{"compound": "GaFeNb", "space_group": "P-62m", "method": "r²SCAN", "theoretical density [g/cm3]": 8.17, "atomisation energy per atom [eV atom⁻¹]": 4.88, "density of states at the Fermi energy [per eV per atom]": 0.488}
{"compound": "InTlI2", "space_group": "Amm2", "method": "r2SCAN+rVV10", "theoretical density [g/cm3]": 6.38, "energy relative to competing phases [meV atom⁻¹]": 0, "atomisation energy per atom [eV atom⁻¹]": 2.60}